Compound  Space group  Theory  Remark  Maximum site-projected spin moment [μB]
Mn₂HfZr₂S₈  No. 12  hybrid DFT (HSE06)  -  4.400
Co3AuN  P-4m2  DFT-PBEsol  not the ground state  1.248